Simulation summary

MACE-MPA-0+D3(BJ) (machine-learned potential) gives Sb₃Se₃O₂ (No. 139) a lowest ω_opt(Γ) (< 0 if imaginary) of -85.66 1/cm.